AsCs2Mg2Sb in P4mm, #99 | DD-r2SCANH | computed band gap 1.87 eV
c-zirconium(IV) nitride, +0.5% biaxial strain in the (110) plane | r2SCAN | lowest optical phonon at the zone centre (negative if imaginary) 123.2 cm⁻¹
AlIn4N2Sb3 in R3m, #160 | r2SCAN+SOC | volume 25.2 Å³/atom
CsF6KSb in P3m1, #156 | r2SCAN | volume 17.7 Å³/atom
Ca3ZnO in Pm-3m | r2SCAN | lowest optical phonon at the zone centre (negative if imaginary) 103.3 cm⁻¹
AlIn5P6 in P3m1, #156, on the lattice of In5AlAs6 | HSE06 | computed band gap 1.07 eV
VAu4 in I4/mmm | HSE06 | computed band gap 0.00 eV
Au3La4Zn in P4/mmm, #123, at 8 GPa | r2SCAN | computed band gap 0.00 eV
AsIn2S3Sc in Cm, #8 | PBEsol | elastic Debye temperature 177.2 K
Cu2O5Zn3 in R3m, #160, on the lattice of Cd2Zn3O5 | HSE06 | computed band gap 0.00 eV
ORb2SSeZn2 in Cm, #8 | HISS | mean electron mass 0.27 m_e
Ti3SnH in Pm-3m | HSE06 | computed band gap 0.00 eV
CaCu2SiTe4 in I-42m | LDA | lowest optical phonon at the zone centre (negative if imaginary) 14.29 cm⁻¹
Cu4LiTi in F-43m, #216 | HSE06 | computed band gap 0.00 eV
niobium diselenide in C2/m, #12 | HSE06+D3(BJ) | density of states within about 0.4 eV of the Fermi level 0.429 states/eV per atom | highest zone-centre vibration of the computed cell 337.6 cm⁻¹
MgSe2Zn in R-3m, #166, -1.2% biaxial strain in the (10-10) plane | PBEsol | volume 19.0 Å³/atom